First-principles data

formula  space group  system  theory  remark  result
Cu3In2  P-3m1  -  vdW-DF3-opt1  -  density of states within about 0.2 eV of the Fermi energy 0.243 states/eV per atom
La2Mn2CGe2  C2/m  (010) surface, 10.2 Å film  SOGGA  doubtful  density of states within about 0.2 eV of the Fermi energy 0.735 states/eV per atom; spin polarization near EF -3.16 %; maximum site-projected spin moment 2.606 Bohr magnetons
(11-20)-oriented Ni3Au2CuSn6 surface  P-31m, trigonal  slab thickness = 3.5 Å  DFT-HSE06  doubtful  density of states within about 0.2 eV of the Fermi energy 0.397 states/eV per atom
(100)-oriented NiZrGeAs surface  P4/nmm, tetragonal  slab thickness = 3.7 Å  GAM  doubtful  density of states within about 0.2 eV of the Fermi energy 0.651 states/eV per atom
(100)-oriented Zr2Si surface  I4/mmm, tetragonal  slab thickness = 9.7 Å  DFT-r2SCAN  -  density of states within about 0.2 eV of the Fermi energy 0.969 states/eV per atom
(110)-oriented Ta5Nb4Pd surface  P4/mmm, tetragonal  slab thickness = 9.3 Å  DFT-PBEsol  -  density of states within about 0.2 eV of the Fermi energy 1.091 states/eV per atom
BaAu4As2  -  (100) film, about 12 Å thick (on the ordered crystal's own axes)  BEEF-vdW  -  density of states within about 0.2 eV of the Fermi energy 0.330 states/eV per atom
(110)-oriented Zr4PdAu surface  P4/mmm, tetragonal  slab thickness = 9.3 Å  DFT-HSE06  -  density of states within about 0.2 eV of the Fermi energy 0.810 states/eV per atom
PdNi4  -  (110)-oriented film, approximately 9 Å thick, {100} in cubic notation  DFT-r2SCAN  -  density of states within about 0.2 eV of the Fermi energy 1.235 states/eV per atom; spin polarization near EF -75.68 %; maximum site-projected spin moment 0.879 Bohr magnetons
(0001)-oriented Au2Sb surface  P6_3/mmc, hexagonal  slab thickness = 8.6 Å  DFT-r2SCAN  -  density of states within about 0.2 eV of the Fermi energy 0.366 states/eV per atom
(100)-oriented Sc3PdO surface  I4/mcm, tetragonal  slab thickness = 12.1 Å  DFT-PBEsol  -  density of states within about 0.2 eV of the Fermi energy 0.892 states/eV per atom
(001)-oriented CaIrGa4 surface  Pmma, orthorhombic  slab thickness = 20.7 Å  optB88-vdW  -  density of states within about 0.2 eV of the Fermi energy 0.352 states/eV per atom
V2WSi2  -  (100)-oriented film, thickness t ≈ 10 Å (ordered-cell indices)  DFT-HSE06  -  density of states within about 0.2 eV of the Fermi energy 0.454 states/eV per atom
(110)-oriented Y5Sc4Rh4 surface  I4/m, tetragonal  slab thickness = 8.3 Å  DFT-HSE06  -  density of states within about 0.2 eV of the Fermi energy 0.821 states/eV per atom
PdAu4Ag4  I4/mmm, tetragonal  -  optPBE-vdW  -  density of states within about 0.2 eV of the Fermi energy 0.252 states/eV per atom
Au2GaSb  I-42d  (110) surface, 11.2 Å film  optB86b-vdW  -  density of states within about 0.2 eV of the Fermi energy 0.400 states/eV per atom